Calculated properties

crystal, space group, functional, magnetic moment per atom [μB/atom]
orthorhombic Ba2(PO4)Br, Pbcm, r²SCAN+rVV10, 0.00
triclinic NaAgP6O16, P1, r²SCAN+rVV10, 0.00
monoclinic Cu4V6WTcO24, P21/c, r²SCAN+U+rVV10, 0.00
Na2GeO3, Cmc21, r2SCAN meta-GGA, 0.00